Computed values

Li₂HgCdSb₂ (P4̄m2) by r²SCANh → volume 24.7 Å³/atom